Cᵢ⁰ in Ga1 Rh5 Y6 [C2/m, no. 12] (relative to the pure elements, supercell of 24 atoms) was studied in HSE06 (remark: doubtful: it includes the strain energy of another functional's geometry), where its defect formation energy equals 0.85 eV.
Sᵢ⁰ in Ag1 La1 S2 Sr1 Te1 [Cmcm, no. 63] (relative to the pure elements, supercell of 36 atoms) was studied in PET-MAD-S 1.6 (machine-learned potential), where its defect formation energy equals 0.30 eV.
Auᵢ⁰ in Ag7 Au3 Zn1 [P3, no. 143] (relative to the pure elements, supercell of 33 atoms) was studied in MACE-MPA-0 (machine-learned potential), where its defect formation energy equals -0.62 eV.
Within SCAN, Heᵢ⁰ in ordered Mg₀.₅Zn₀.₅O [P3m1, no. 156] (relative to the pure elements, supercell of 36 atoms) (remark: doubtful: it includes the strain energy of another functional's geometry) is found to have a defect formation energy of 1.05 eV.